Computed values

1. Li₉BiSb₂ (space group Immm, no. 71), (001) facet, film 13.9 angstroms in thickness: LAK (remark: doubtful: it includes the strain energy of another functional's geometry) E_surf 0.47 J/m2
2. Mg₅In (space group Amm2, no. 38), (100) facet, film 4.8 angstroms in thickness: SevenNet-0 (machine-learned potential) E_surf 0.60 J/m2
3. BaAl₂Te₄ (space group P4/nbm, no. 125), (100) facet, film 16.9 angstroms in thickness: BLYP+D3 (remark: doubtful: it includes the strain energy of another functional's geometry) E_surf 0.37 J/m2
4. Cs₂PtF₆ (cesium hexafluoroplatinate(IV)) (space group P3̄m1, no. 164), (112̄0) facet, film 12.4 angstroms in thickness: DFT (PBEsol) E_surf 0.28 J/m2